DFT results

| Formula | Symmetry | System | experiment | Method | Remark | Result |
|---|---|---|---|---|---|---|
| Cd4P6ICl | C2 | +0.8% biaxial strain in the (010) plane | - | CHGNet 0.3.0 (machine-learned potential) | - | atomic volume 24.4 A^3/atom |
| LaVSe2Te2 | P-6m2 | - | - | PBE+D3(BJ) | - | total magnetic moment per atom 0.33 μ_B/atom |
| 2H-tin(IV) sulfide | P-3m1, trigonal | at a pressure of 1.5 GPa | SnS2 (hexagonal, P-3m1) at ambient pressure: band gap = 2.22 eV (300 K) | DFT-HSE06 | - | theoretical VBM–CBM gap 1.70 eV |
| GeSiO4 | F-43m | on the lattice of ZrSiO4 | - | DFT-PBEsol | - | extraordinary minus ordinary refractive index 0.000 |
| ordered Si0.5Ge0.25Sn0.25 | Pmma, orthorhombic | uniaxial [100] strain of -0.8% | - | SCAN | - | mean density of states in a window of roughly ±0.2 eV centred on E_F 0.108 states/eV per atom |
| IMgPZn | P3m1, trigonal | - | - | DFT-r2SCAN | doubtful | harmonic average of the effective mass of holes over crystal directions 0.584 m0 |
| C5Ge3 | P-43m, cubic | - | - | PBE0 | - | theoretical direct band gap 3.125 eV |
| AuCuSn2 | Pnnm, orthorhombic | uniaxial [010] strain of -1% | - | DFT-r2SCAN | - | cell length a 5.280 Å; b 7.216 Å; cell length c 4.374 Å; mass per unit volume 9.924 g cm⁻³; mean NN distance 2.690 Å; shortest Cu nearest-neighbour distance 2.640 Å |
| HfVO4 | Pc | +1.5% biaxial strain in the (010) plane | - | SevenNet-0 (machine-learned potential) | - | ΔE vs. the undeformed cell 3.428 meV atom⁻¹; half-trace of the in-plane stress tensor (compression negative) 3.328 GPa |
| Ge2Ir3Ni2Si3 | Cmmm, orthorhombic | - | - | PBE+D3(BJ) | - | mean density of states in a window of roughly ±0.2 eV centred on E_F 0.343 states/eV per atom |
| LiH | Fm-3m | +2% uniaxial strain along [111], other dimensions held | - | TASK | - | theoretical VBM–CBM gap 5.38 eV |
| ordered Sc0.5In0.25Al0.25N | P2/m, monoclinic | - | - | DFT-PBEsol | - | theoretical direct band gap 1.433 eV |
| CMoNNb | P3m1, trigonal | +3% [1-100] uniaxial strain, lateral dimensions fixed | - | DFT (LDA) | - | mean density of states in a window of roughly ±0.2 eV centred on E_F 0.314 states/eV per atom |
| CrO3V | R3c, rhombohedral | - | - | PET-OMat-S (machine-learned potential) | - | atomic volume 10.5 A^3/atom |
| orthorhombic LaBCO | - | - | - | DFT-PBEsol | - | longest La bond length in the first coordination shell 2.500 Å |
| MnNiP | P-62m, hexagonal | under biaxial strain of +1.6% in the (10-10) plane | - | DFT (LDA) | - | mean density of states in a window of roughly ±0.2 eV centred on E_F 0.623 states/eV per atom; spin polarization around the Fermi energy -50.30 %; maximum spin magnetic moment on a single atom 2.595 Bohr magnetons |
| sodium lutetium sulfide (NaLuS2) | R-3m, rhombohedral | uniaxial [1-100] strain of +1.5% | - | HSE06@PBE | - | theoretical VBM–CBM gap 3.37 eV |
| Bi9CoHf4Zr | P4/n, tetragonal | - | - | DFT-PBE | - | atomic volume 25.6 A^3/atom |
| KSrVO4 | Pnma | +3% biaxial strain in the (100) plane, other dimensions held | - | DFT-PBE | - | ΔE vs. the undeformed cell 9.455 meV atom⁻¹; half-trace of the in-plane stress tensor (compression negative) 3.238 GPa |
| Cu2GeSe3 | Cm | - | Cu2GeSe3 (Imm2): band gap = 0.78 eV (direct) | DFT-PBEsol | - | theoretical VBM–CBM gap 0.00 eV |
| SiAl2 | P6222 | - | - | DFT-PBEsol | - | mass per unit volume 2.917 g cm⁻³; mean NN distance 2.723 Å; cell length a 4.752 Å; cell length c 7.165 Å; mean bond length between the Si site and its 10 nearest neighbours 2.746 Å |
| GeHf2O8Ti | Cm, monoclinic | under biaxial strain of +0.5% in the (001) plane | - | optB88-vdW | - | theoretical direct band gap 3.005 eV |
| Cu2TaZr | P4mm, tetragonal | under biaxial strain of +1% in the (001) plane | - | DFT-PBEsol | - | theoretical VBM–CBM gap 0.00 eV |
| GdScTe2 | R-3m, rhombohedral | - | - | DFT-PBEsol | - | cell length a 4.229 Å; cell length c 20.70 Å; mass per unit volume 7.108 g cm⁻³; mean NN distance 2.955 Å; shortest Gd nearest-neighbour distance 3.064 Å; longest Gd bond length in the first coordination shell 3.064 Å |